crystal	case	functional	result
second saddle point on the aqueous HO2⁻ oxidation pathway of the Si-Si bond of Si(SiH3)F2-SiH3, a silicon cluster model	2 further explicit waters, etchant at 1 mol/L, multistep oxidation; at this point: Si-O forms, Si-Si breaks, O-O breaks and H transfer	B3LYP-D4/C-PCM	Si-Si distance (bond to the leaving group) 2.466 Å; magnitude of the imaginary frequency 377 cm-1
intermediate in the aqueous cleavage of the Si-Si bond of SiH2F-SiH3 (a cluster model of silicon) by OH⁻ with N(CH3)4⁺	3 further explicit waters, etchant at 1 mol/L, its parts already together, associative path; at this point: adduct	B3LYP-D4/C-PCM	Si-Si distance (bond to the leaving group) 2.361 Å; Si-O distance (new bond) 1.840 Å; angle between the new bond and the bond to the leaving group 96 degrees
second transition structure in the aqueous cleavage of the silicon-silicon bond of Si(SiH3)F2-SiH3 (a cluster model of silicon) by HF2⁻	6 further explicit waters, etchant at 1 mol/L, associative path; at this point: Si-F forms and H transfer	B3LYP-D4/C-PCM	Si-Si distance (bond to the leaving group) 2.370 Å; magnitude of the imaginary frequency 119 cm-1; Si-F distance (forming bond) 2.327 Å; angle between the forming bond and the bond to the leaving group 76 degrees
second transition state in the aqueous oxidation of the Si-Si bond of Si(OH)-Si at a corner of a ten-atom cage cut from silicon and capped with H, as on a (111) face (a cluster model of silicon) by H2O2 with HF	3 further explicit waters, etchant at 1 mol/L, its parts already together, multistep oxidation; at this point: Si-O forms, Si-Si breaks, O-O breaks and 3 H transfers	B3LYP-D4/C-PCM	Si-Si distance (bond to the leaving group) 2.523 Å; magnitude of the imaginary frequency 415 cm-1